| crystal | space group | system | method | remark | result |
|---|---|---|---|---|---|
| a free-standing (001) film of 3 cation layers cut from polar orthorhombic (Pca21) HfO2 | - | polar axis c, with 2 H2O taken up on each face and 1 × (H⁺ taken off on the positive face and H⁺ added on the negative face) per 26 Å² cell | r²SCAN+rVV10 | not checked against measurements | γ_surf (mean of both faces, relative to the crystal and free H2O at 0 K) -0.18 J m-2; E − E_ref (ref.: bulk monoclinic P21/c with isolated H2O at 0 K) -54.1 meV per cation; bulk energy of the parent phase with respect to monoclinic P21/c bulk 44.8 meV per cation; ΔE per cell for H2O uptake by the bare film (ΔE < 0 is favorable) -9.403 eV |
| t-Hf0.5Zr0.5O2 (112) slab in vacuum (P42/nmc, 8 cation layers) | - | 3 peroxo-type O adatom(s) per 37 Å² surface cell on each side, layer-by-layer Hf/Zr ordering, indices of the 3.6 × 3.6 × 5.2 Å bulk cell | r²SCAN+rVV10 | not checked against measurements; it may have no barrier to the lower form; only metastable | γ_surf (mean of both faces, relative to the crystal and free O2 at 0 K) 2.28 J m-2; E − E_ref (ref.: bulk monoclinic P21/c with isolated O2 at 0 K) 747.3 meV per cation; E_rel with respect to the lowest minimum located for this film 4 meV per cation; absolute electrostatic potential energy difference between the vacuum regions on either side of the slab 0.25 eV |
| hexagonal niobium disilicide (NbSi2) | P6_422 | (11-20) facet, outer planes as cut: Si2/Nb2Si2/NbSi2/Si2 at depths of 0.0/0.1/1.3/2.4 Å | rev-vdW-DF2 | not checked against measurements | γ_surf 2.21 J m-2 |
| unsupported (-201) thin film of β-phase (C2/m) Ga2O3 with a thickness of 6 cation layers | - | orientation referred to a 12.2 Å × 3.0 Å × 5.8 Å cell, in-plane strain εxx = εyy = -2%, uncovered faces | r²SCAN on r²SCAN+rVV10 geometries | not checked against measurements | γ_surf (mean of both faces, relative to the equally strained crystal) 1.23 J m-2; energy relative to the bulk β (C2/m) phase without strain 303.8 meV per cation; energy of the equally strained crystal that it was cut from relative to the bulk β (C2/m) phase without strain 28.0 meV per cation; absolute electrostatic potential energy difference between the vacuum regions on either side of the slab 0.00 eV |
| free-standing (011) slab of monoclinic (P21/c) ZrO2 with 8 cation layers | - | HF coverage of 1 per 38 Å² on each side | r²SCAN on r²SCAN+rVV10 geometries | not checked against measurements | γ_surf (mean of both faces, relative to the crystal and free HF at 0 K) 0.42 J m-2; E − E_ref (ref.: bulk monoclinic P21/c with isolated HF at 0 K) 123.9 meV per cation; reaction energy per HF taken up by the bare film (negative if exothermic) -2.771 eV |
| monoclinic AlCu | C2/m | (001) facet, outer planes as cut: AlCu/Al/Cu/Cu at depths of 0.0/0.1/1.3/1.4 Å, axes: 12.1 × 4.1 × 6.9 Å | RPBE//rev-vdW-DF2 | not checked against measurements | γ_surf (at mid-range chemical potentials) 1.03 J m-2 |
| tetragonal copper dialuminide (CuAl2) | I4/mcm | (211) facet, outer planes as cut: Cu/Cu/Al/Al at depths of 0.0/1.2/1.4/1.7 Å, axes: 6.0 × 6.0 × 4.9 Å | rev-vdW-DF2 | not checked against measurements | γ_surf (at mid-range chemical potentials) 1.66 J m-2; γ_surf (Al-poor limit) 1.64 J m-2; γ_surf (Al-rich limit) 1.69 J m-2 |
| unsupported ultrathin film of rutile-phase GeO2 (P42/mnm) consisting of 13 cation planes parallel to (001) | - | nothing adsorbed on either face | r²SCAN+rVV10 | not checked against measurements | γ_surf (mean of both faces) 2.57 J m-2; total energy minus that of the bulk rutile (P42/mnm) phase 479.0 meV per cation; absolute electrostatic potential energy difference between the vacuum regions on either side of the slab 0.00 eV |
| nickel disilicide (NiSi2) | - | (335) facet, fluorite structure, unreconstructed, terrace ending in a whole Si-Ni-Si layer, vicinal to (111), lowest-energy edge termination in PBEsol at midway chemical potentials, whose least coordinated atom is Si with 5 neighbours, stoichiometric | LDA on rescaled PBEsol geometries | not checked against measurements | γ_surf 1.51 J m-2 |
| cubic ruthenium aluminide (RuAl) | Pm-3m | (301) facet, unreconstructed, vicinal to Al-ended (100), lowest-energy edge termination in PBEsol at midway chemical potentials, whose least coordinated atom is Al with 6 neighbours, with 0.5 more Al atoms per period than the crystal and its terraces would have | LDA on rescaled PBEsol geometries | not checked against measurements | γ_surf (chemical potentials midway between the pure elements' limits) 1.87 J m-2 |
| cubic ruthenium monosilicide (RuSi) | Pm-3m | (111) facet, outer planes as cut: Si/Ru/Si/Ru at depths of 0.0/0.8/1.7/2.5 Å | RPBE//rev-vdW-DF2 | not checked against measurements | γ_surf (at mid-range chemical potentials) 1.71 J m-2 |
| hexagonal tantalum disilicide (TaSi2) | P6_422 | (10-12) facet, outer planes as cut: Si2/Si/TaSi/Ta at depths of 0.0/0.5/0.9/1.3 Å | rev-vdW-DF2 | not checked against measurements | γ_surf (at mid-range chemical potentials) 2.06 J m-2; γ_surf (Si-poor limit) 2.10 J m-2; γ_surf (Si-rich limit) 2.01 J m-2 |